DFT results

Calculations on a (001)-oriented surface of MnP-type iron arsenide (Pnma) (5.9-Å-thick slab) with PBEsol+SOC (remark: not the ground state) yield a magnetic moment per atom of 0.73 μB per atom.
With GGA-PBEsol, we obtain for intermetallic RuCo3Ni3 (R3m) a magnetic moment per atom of 0.88 μB per atom.
With HSE06 hybrid DFT, we obtain for a (100)-oriented surface of terbium nickel germanide TbNi2Ge2 (I4/mmm) (4.0-Å-thick slab) a magnetic moment per atom of 1.27 μB per atom.
With GGA-PBEsol, we obtain for the nickel zinc oxide Ni4ZnO5 (C2/m) (remark: not the ground state; doubtful) a magnetic moment per atom of 0.69 μB per atom.
Calculations on the silver palladium cobalt fluoride Ag2PdCoF6 (P-1) with PBEsol+U yield a magnetic moment per atom of 0.30 μB per atom.
Calculations on the praseodymium cobalt germanide PrCoGe (P4/nmm) with BEEF-vdW (remark: doubtful) yield a magnetic moment per atom of 0.63 μB per atom.
Calculations on CrGaSe3 (Cmc21) with DFT-LDA yield a magnetic moment per atom of 0.60 μB per atom.
Calculations on GdAlO3 perovskite (Pnma) with HSE12s yield a magnetic moment per atom of 1.40 μB per atom.
With r2SCAN meta-GGA, we obtain for a (100)-oriented surface of intermetallic TiCo5 (Cmmm) (7.0-Å-thick slab) (remark: doubtful) a magnetic moment per atom of 1.20 μB per atom.
Calculations on a (11-20)-oriented surface of intermetallic LaFe (R-3m) (7.9-Å-thick slab) with HSEsol (remark: doubtful: the result may owe much to the strain of another method's geometry) yield a magnetic moment per atom of 0.73 μB per atom.
Calculations on the samarium vanadium oxide SmVO3 (Pnma) with r2SCAN meta-GGA yield a magnetic moment per atom of 1.40 μB per atom.
With HSE06 hybrid DFT, we obtain for a (11-20)-oriented surface of intermetallic PdNiCu2 (R-3m) (7.8-Å-thick slab) a magnetic moment per atom of 0.20 μB per atom.